HSE06 (relaxed in HSE06) + transition-state theory with r2SCAN prefactors predicts that amorphous InGaZnO4 with an O vacancy, quenched at a rate of 270 K/ps (simulation cell of 168 atoms, sample ID 1) (remark: a learned potential made the glass; not checked against measurements; the highest saddle's energy is only estimated; corrected for the glass's own relaxation) has a log10 of the defect diffusivity in cm²/s, charge +2, 100 °C of -21.9, a log10 of the defect diffusivity in cm²/s, charge +2, 200 °C of -17.3, a log10 of the defect diffusivity in cm²/s, charge +2, 300 °C of -14.3 and a log10 of the defect diffusivity in cm²/s, charge +2, 400 °C of -12.3.
HSE06 (relaxed in HSE06) + transition-state theory with r2SCAN prefactors gives H at an interstitial site in amorphous In-Ga-Zn oxide (In:Ga:Zn = 1:4:1 at. ratio) (simulation cell of 174 atoms, sample ID 4) (remark: a learned potential made the glass; the activation energy is too high, to judge by measurements) a base-10 logarithm of the defect diffusivity in cm²/s at 100 °C, Fermi energy at the conduction band edge, with trapping at charge -1 of -22.8, a base-10 logarithm of the defect diffusivity in cm²/s at 200 °C, Fermi energy at the conduction band edge, with trapping at charge -1 of -18.4, a base-10 logarithm of the defect diffusivity in cm²/s at 300 °C, Fermi energy at the conduction band edge, with trapping at charge -1 of -15.4 and a base-10 logarithm of the defect diffusivity in cm²/s at 400 °C, Fermi energy at the conduction band edge, with trapping at charge -1 of -13.4.